Simulation summary

Within RPBE on rescaled r²SCAN geometries, a freestanding [100]-oriented nanowire, 0.57 nm in diameter, of WSi₂ in No. 139 (6 atoms per repeat, as W2Si4) (remark: this method missed its lab check on elements' work functions; partly reconstructed from the ideal cut) is found to have a work function of 4.18 eV.
A freestanding 0.72-nm-thick (110)-oriented thin film of Al₃Sc in No. 221 (5 atomic layers, both faces Al-terminated, with 4.2 N atoms/nm² adsorbed in an ordered layer on the top face) was studied in PBEsol on rescaled r²SCAN geometries (remark: this method missed its lab check on elements' work functions), where its work function (mean of the top and bottom faces) equals 4.24 eV.
a layer of N adatoms on NiSi(010) with Ni/Si termination (lattice constants b < a < c) (1.16 nm² cell) was studied in rev-vdW-DF2, where its work function (0.9 per nm²) equals 5.00 eV, its mean Bader charge per adsorbate (0.9 per nm²) equals -1.89 e, its work function (3.5 per nm²) equals 4.91 eV, its mean Bader charge per adsorbate (3.5 per nm²) equals -1.94 e, its work function (5.2 per nm²) equals 4.91 eV and its mean Bader charge per adsorbate (5.2 per nm²) equals -1.94 e.
Pt on W(110) in pseudomorphic registry (2 monolayers) was studied in r²SCAN+rVV10, where its work function equals 5.75 eV, its shortest distance from the first layer to substrate W equals 2.68 Å, its Bader charge per atom of the first layer equals -0.35 e, its magnitude of the top layer's Hirshfeld spin moment per atom equals 0.00 μB and its top layer's d-band centre relative to the Fermi level equals -2.02 eV.
Within PBEsol on rescaled r²SCAN geometries, a free-standing 0.21 nm thick (100) film of Cu3Al in Pmmn (with the a axis shorter than b, 1 atomic layer) (remark: this method missed its lab check on elements' work functions; may not be converged in k-points) is found to have a work function of 4.47 eV.
an adlayer of atomic I on Si-terminated TiSi(210) (axes b < c < a) (0.97 nm² cell) was studied in rev-vdW-DF2, where its work function (5.1 per nm²) equals 5.06 eV, its mean Bader charge per adsorbate (5.1 per nm²) equals -0.42 e, its work function (6.2 per nm²) equals 4.95 eV, its mean Bader charge per adsorbate (6.2 per nm²) equals -0.41 e, its work function (7.2 per nm²) equals 4.98 eV and its mean Bader charge per adsorbate (7.2 per nm²) equals -0.39 e.
one Sn atom on free-standing graphene with a six-atom hole (one ring) whose 6 rim atoms each carry one H (where it lands, in a periodic sheet of 72 atoms) was studied in r²SCAN+rVV10, where its work function (on the atom's side) equals 4.02 eV.
A free-standing 4.02 nm thick (110) film of IrAl in Pm-3m (19 atomic layers) was studied in r2SCAN (remark: this method missed its lab check on elements' work functions), where its work function equals 5.10 eV.
pseudomorphic Ru on monolayer MoS2 (1 monolayer) was studied in r²SCAN+rVV10, where its work function equals 4.87 eV, its shortest distance from the first layer to substrate S equals 2.28 Å, its Bader charge per atom of the first layer equals 0.23 e, its magnitude of the top layer's Hirshfeld spin moment per atom equals 1.25 μB and its top layer's d-band centre relative to the Fermi level equals -1.40 eV.
Within rev-vdW-DF2, an adlayer of BH on Rh(211) (1.07 nm² cell) is found to have a work function (0.9 per nm²) of 5.21 eV, a mean Bader charge per adsorbate (0.9 per nm²) of 0.15 e, a work function (3.7 per nm²) of 5.31 eV, a mean Bader charge per adsorbate (3.7 per nm²) of 0.12 e, a work function (5.6 per nm²) of 5.38 eV and a mean Bader charge per adsorbate (5.6 per nm²) of 0.12 e.
A freestanding [100]-oriented nanowire, 0.43 nm in diameter, of Ir in No. 225 (4 atoms per repeat) was studied in PBEsol on rescaled r²SCAN geometries (remark: this method missed its lab check on elements' work functions), where its work function equals 4.96 eV.
an adlayer of atomic Si on Mo/Si-terminated tetragonal MoSi2(110) (1.25 nm² cell) was studied in rev-vdW-DF2 (remark: lies above a mixture of thinner and denser layers in rev-vdW-DF2), where its work function (5.6 per nm²) equals 4.79 eV, its mean Bader charge per adsorbate (5.6 per nm²) equals -0.01 e, its work function (8.0 per nm²) equals 4.61 eV and its mean Bader charge per adsorbate (8.0 per nm²) equals -0.04 e.
Within RPBE on rescaled r²SCAN geometries, a freestanding 1.46-nm-thick (100)-oriented thin film of PtAl in No. 198 (12 atomic layers, both faces Al/Pt-terminated and cut 0.92 Å above the next Al/Pt layer) (remark: this method missed its lab check on elements' work functions) is found to have a work function of 4.35 eV.
A freestanding 1.78-nm-thick (0001)-oriented thin film of Co in No. 194 (9 atomic layers) was studied in PBEsol (remark: this method missed its lab check on elements' work functions), where its work function equals 5.11 eV.
Within rev-vdW-DF2, O/Mo₅Si₃(110) adlayer system with atomic O on the Si termination (1.01 nm² cell) (remark: the surface itself rearranges; lies above a mixture of thinner and denser layers in rev-vdW-DF2) is found to have a work function (13.9 per nm²) of 5.70 eV, a mean Bader charge per adsorbate (13.9 per nm²) of -1.48 e, a work function (15.9 per nm²) of 5.53 eV and a mean Bader charge per adsorbate (15.9 per nm²) of -1.48 e.
Within rev-vdW-DF2, an adlayer of hfac on Ru(0001) (1.59 nm² cell, hfac: hexafluoroacetylacetonate) is found to have a work function (0.6 per nm²) of 5.46 eV, a mean Bader charge per adsorbate (0.6 per nm²) of -1.41 e, a work function (1.3 per nm²) of 5.59 eV, a mean Bader charge per adsorbate (1.3 per nm²) of -1.37 e, a work function (1.9 per nm²) of 5.71 eV and a mean Bader charge per adsorbate (1.9 per nm²) of -1.34 e.